First-principles data

Crystal & Symmetry & Case & Theory & Energy relative to the unstrained structure [meV atom⁻¹] & Uniaxial normal stress (compression negative) [GPa] \\
\hline
Hf3ZrO8 & Amm2 & -2% uniaxial strain along [001] & DFT-PBEsol & 4.845 & -6.962 \\